Simulation summary

reaction Cu(CH3N(CH3)CH2C(CH3)O)(dmap)* → Cu(dmap)* + CH3N(CH3)CH2C(CH3)O* on Al-terminated θ-CuAl2(001), dmap: 1-dimethylamino-2-propoxide | harmonic transition-state theory on rev-vdW-DF2 (remark: this method missed its lab check on barriers; a bond is so stretched that an adsorbate may be little more than its pieces; an earlier saddle may be higher) | log10(kf/s⁻¹) at 200 °C: 7.6 | log10(kf/s⁻¹) at 300 °C: 8.5 | log10(kf/s⁻¹) at 400 °C: 9.1
gas-phase reaction SnH3(vinyl) → SnH2 + C2H4 | transition-state theory on PBE0-D3(BJ) (remark: not checked against measurements) | log10 k_uni (s⁻¹) in the high-pressure limit at 200 °C: -10.2 | log10 k_uni (s⁻¹) in the high-pressure limit at 300 °C: -6.1 | log10 k_uni (s⁻¹) in the high-pressure limit at 400 °C: -3.2
amorphous oxide with a metal composition of In:Ga:Zn = 1:1:2, O atom (bonded to 1 In, 1 Ga and 1 Zn; 2.51 Å from the defect) at interstitial H (charge -1; as H on metal; nearest metals Zn at 1.7 Å, Ga at 1.7 Å, Zn at 2.9 Å, Zn at 3.0 Å and In at 3.3 Å) | LAK on r²SCAN geometries (remark: such values missed their lab check; a learned potential made the glass; usually not the lowest form at this charge; includes a lasting rearrangement of the glass) | ¹⁷O C_Q: 5.66 MHz
gaseous Mg(SH)⁻, singlet, anion of: (sulfanyl)magnesium | ωB97X-D3(BJ) | Hirshfeld partial charge on magnesium: -0.44 e | Hirshfeld charge on the SH ligand: -0.56 e
vitreous Si₂N₂O, reaction Si-O + NH3 → Si-NH2 + H-O of one molecule with one Si-O bond, single typical site: bond length 1.64 Å, Si under attack with 1 O and 3 N neighbors, departing O with 2 Si neighbors and a bond angle of 114° | transition-state theory on r²SCAN+rVV10 (remark: not checked against measurements; a learned potential made the glass; other bonds change too; may be several orders of magnitude too high; the attacked bond doesn't fully break; no tunnelling or back reaction) | log₁₀ k_eff (effective rate per bond in s⁻¹, equilibrium with 1 bar gas, 25 °C): -43.6
gas-phase reaction Si(CH3)3(N(CH3)2) + Si(OH)(NH2)3 → Si(CH3)3(OSi(NH2)3) + HN(CH3)2, second reactant: a molecular model of a silanol on nitride; surface modeled: silicon nitride | r²SCAN-D4//ωB97X-D3(BJ) (remark: not checked against measurements) | singlet TS enthalpy relative to isolated reactants (T = 298 K): 48.7 kJ/mol
H at the asymmetric 61.9° grain boundary (1 -5 5)/(-7 -1 1) (Σ17) in fluorite CoSi2, lowest-energy configuration found, 3.96 solute atoms/nm² | RPBE (remark: not checked against measurements; may depend on the cell's size) | segregation energy averaged over the solute atoms (from the most favourable site in bulk CoSi₂, negative for binding): -0.58 eV
short-circuited TiN(111)/Hf₀.₅Zr₀.₅O₂(001)/TiN(111) capacitor with a polar Pca2_1 film and Ti-terminated electrodes, 8 cation planes thick, ordered alloy, rock-salt TiN strained to fit the film, abrupt single-domain model, polarization counted from cubic fluorite, with 1/2 F added for each outermost cation at its top interface, at the bottom electrode | RPBE on r²SCAN+rVV10 geometries (remark: the same calculation in r2SCAN+rVV10 missed its lab check; sensitive to spin; includes any change in the interface's bonding) | n-type SBH difference between polarization states (away from minus toward the electrode): 0.35 eV
chlorine at the coincidence-site-lattice interface between copper (111) and tantalum-terminated rock-salt TaN(111), area per solute 0.72 nm², supercell with 13:9 surface cells, rotation angle 13.9°, in-plane strains in TaN of -2.3% and -2.3% | RPBE (remark: the same calculation in r2SCAN missed its lab check; an idealized interface, with no sites tried inside the TaN; the partner has distorted; the conductor would break within itself first) | Rice-Wang ΔW_sep per solute, solute retained on the cleaved Cu surface (< 0 embrittling): -2.99 eV
a rearranged form of fluorinated monoclinic ZrO2(-111), with F, after adsorbing 4.5 HF per nm², 1.33 nm² cell | r²SCAN+rVV10 (remark: a rebuilt layer, which a real surface needn't reach) | number of back bonds broken in the simulation cell: 29
Al8Mo3 (C2/m), Cl on Al's site, the 4i Al site whose nearest neighbor is Mo at 2.55 Å, cell with β = 101° | r²SCAN | relaxation volume in a 220-site supercell: 5.2 Å3 | nearest defect atom–Mo distance: 2.41 Å | Cl defect-atom offset from the site center, Δr: 0.17 Å
Mo(PF₃)₅* → Mo(PF₃)₄* + PF₃* on Si-terminated Mo₃Si(110) | harmonic transition-state theory on optB88-vdW//rev-vdW-DF2 (remark: the same calculation in rev-vdW-DF2 missed its lab check on barriers) | lg(k_rev/s⁻¹) at 300 °C, site-normalised, unit coverages: -2.4